formula  symmetry  case  theory  remark  result  measured
MnFe2Co2  Fmmm, #69  biaxially strained by -3% in the (001) plane  PBEsol  -  N(E) within ~0.2 eV of EF 1.349 states/eV per atom; degree of spin polarisation around EF -17.40 %; maximum site-projected spin moment 2.249 μ_B  -
face-centered cubic Ir  -  -  PBE  -  density 21.98 g/cc; mean nearest-neighbour distance 2.739 angstrom; lattice constant a 3.873 angstrom; average Ir-site bond length (12 nearest neighbors) 2.739 angstrom  density 22.55 g/cm³ (299 K, X-ray), a = 3.84 Å
Lu2Sn2O7  C2/m, #12  -  SevenNet-l3i5 (machine-learned potential)  -  G_VRH 36.19 GPa; polycrystalline Young's modulus (Hill) 98.08 GPa; Hill-averaged Poisson ratio 0.355; longitudinal sound speed in the polycrystalline material 4.908 km/s; polycrystalline transverse sound velocity 2.326 km/s; θD from the mean sound velocity 310.6 K  -
Ga2SeS  P63mc  +2% uniaxial strain along [1-100]  PBE+D3(BJ)  -  calculated energy band gap 1.02 eV  -
NaHSeO4  P2_1/c, #14  -  WC  -  calculated direct band gap 3.814 eV  -
ordered In0.8Al0.2As  R3m, #160  -  WC  doubtful: it includes the strain energy of another functional's geometry  enthalpy of formation -0.23 eV per atom  -
Hg3S2Se  I-4m2, #119  -  PET-MAD-S 1.6 (machine-learned potential)  -  G_VRH 12.49 GPa; polycrystalline Young's modulus (Hill) 34.64 GPa; second-order elastic constant C11 73.42 GPa; second-order elastic constant C12 32.89 GPa; second-order elastic constant C13 46.86 GPa; second-order elastic constant C33 59.22 GPa  -
Fe2PtPd  Pmmm  -  RPBE  -  mean atomic volume 14.4 Å3/atom  -
In2GaP3  P3m1, #156  -  GFN1-xTB (tight binding)  -  mean atomic volume 24.9 Å3/atom  -
PtNi3Si4  Pm  -  PBE  -  lattice constant a 5.278 angstrom; b 3.436 angstrom; c-axis lattice parameter 5.751 angstrom; density 7.698 g/cc; mean nearest-neighbour distance 2.321 angstrom; ∠(a, c) of the conventional cell 90.22 degrees  -
Ge2Si5C5  P3m1, #156  -  SCAN  doubtful: it includes the strain energy of another functional's geometry  enthalpy of formation 0.56 eV per atom  -
Na2O  Fm-3m  +1.6% biaxial strain in the (110) plane  HSE06@PBE  -  calculated direct band gap 3.384 eV  -
CdO  -  two-dimensional structure  PBE  -  mean nearest-neighbour distance 2.243 angstrom; geometric thickness (center to center of the outermost atoms) 0.286 angstrom; lattice constant a 4.476 angstrom; average Cd-site bond length (4 nearest neighbors) 2.243 angstrom  -
HfSSe  P3m1, #156  +4.5% strain applied along the [0001] axis  PBE+D3(BJ)  -  mean atomic volume 23.8 Å3/atom  -
GaAl7N8  P3m1  -  LAK  -  hole eff. mass (directional harmonic avg.) 0.812 m₀  -
InGaAlSb3  Imm2, #44  +0.5% strain applied along the [001] axis  PBEsol  without LO-TO splitting  top zone-centre optical mode 315 cm⁻¹  -